{"formula": "La₄PtO₇", "sg": "C2/m", "xc": "r2SCAN shifted to the HSE06 gap", "theoretical onset above band gap [eV]": 1.66, "onset of direct absorption at 10 per μm [eV]": 4.19, "direct absorption at 589 nm [per μm]": 0.00, "efficiency of an ideal solar cell 0.5 μm thick by direct absorption [%]": 1.6}